## CsPbInCl₆ (cesium lead indium chloride) (P312, No. 149)
r2SCANh results
calculated widest gap near the Fermi level: 4.646 eV
calculated gap between filled and empty levels: 4.646 eV